Computed values

crystal	space group	case	method	remark	p-orbital spin population in the atom's PAW sphere [electrons]
monoclinic hafnium dioxide	-	Sr–S complex (Sr(Hf)–S(O)), charge -1, spin 1/2, on the O site with 3 Hf at a mean 2.08 Å, about C1 symmetry, nucleus: O with 3 Hf at 2.06 to 2.25 Å and 1 S at 2.33 Å, 2.33 Å from the atom with the most spin	HSE	this charge is never the stable one	0.244
α-Al2O3	R-3c	interstitial Pt, charge -1, spin 1/2, about C1 symmetry, nucleus: O with 3 Al at 1.77 to 1.95 Å, 2.68 Å from the atom with the most spin	HSE	this charge is never the stable one	0.013
wurtzite gallium mononitride	-	Mg–Li complex (Mg(Ga)–Li(Ga)), charge -1, spin 1, about Cs symmetry, nucleus: N with 2 Ga at 1.92 Å, 1 Mg at 2.04 Å and 1 Li at 2.19 Å, with the most spin	HSE	-	0.527
monoclinic zirconium oxide	P21/c, monoclinic	substitutional In on the Zr site, charge +1, spin 1, about C1 symmetry, nucleus: O with 2 Zr at 2.17 to 2.32 Å and 1 In at 2.21 Å, with the most spin	HSE	a lower, rearranged state exists	0.688
rock salt magnesium monoxide	-	Li–B complex (Li(Mg)–B(Mg)), charge -1, spin 1/2, about Cs symmetry, nucleus: O with 1 B at 1.58 Å and 5 Mg at 2.08 to 2.36 Å, 1.58 Å from the atom with the most spin	HSE	-	0.018